Simulation summary

formula, system, functional, remark, Hf-177 isotropic HFCC [MHz], axial hyperfine constant b of hafnium-177 with A∥ = a + 2b [MHz]
monoclinic HfO2, "nearest-neighbor F_O–N_O pair, charge +1, spin 1/2, on the O site with 3 Hf at a mean 2.08 Å and the O site with 3 Hf at a mean 2.08 Å, about C1 symmetry, nucleus: Hf with 5 O at 2.06 to 2.19 Å, 1 N at 2.10 Å and 1 F at 2.17 Å, 2.1 Å from the atom with the most spin", HSE06 hybrid DFT, this charge is never the stable one; the isotropic part lacks core polarization, -23.7, 2.69